DFT results

IrTa (Pmma); r2SCAN; formation energy: -0.64 eV atom⁻¹
CoRuMgSi (F-43m); HSE06 (remark: doubtful: it includes the strain energy of another functional's geometry); formation energy: -0.33 eV atom⁻¹
Au6Cu5 (Immm); PBEsol; formation energy: -0.01 eV atom⁻¹
Sr6Te4SSe (C2/m); BEEF-vdW (remark: doubtful: it includes the strain energy of another functional's geometry); formation energy: -1.90 eV atom⁻¹